DFT results

[r²SCAN] CaFeOTe (P21/m): mean distance from the Te site to its 2 nearest neighbours = 3.067 Å
[rVV10] SbNTe (P21/c): mean distance from the Te site to its 2 nearest neighbours = 2.880 Å
[r²SCAN] RbAuSeTe2 (C2/c): mean distance from the Te site to its 2 nearest neighbours = 2.617 Å
[HSE06+D3] Se2Te (C2): mean distance from the Te site to its 2 nearest neighbours = 2.561 Å